Computed values

We ran r2SCAN+D3(BJ) on zinc monoselenide (ZnSe) (+1.5% uniaxial strain along [110]) and found that its ΔE vs. the undeformed cell is 1.131 meV atom⁻¹ and its tension-positive uniaxial stress is 1.232 GPa.